aqueous half-reaction [Ni(OH)(H2O)5]²⁺ + e⁻ ⇌ [Ni(OH)(H2O)5]⁺ by r2SCAN-D4/SMD//B3LYP-D4 with no outer waters and a literature proton hydration energy (remark: the same calculation in ωB97M-V/SMD missed its lab check; the method's mean absolute error on like measurements is 0.26 V; a ligand is largely a radical, so the oxidation state is only formal) → standard reduction potential vs SHE 1.77 V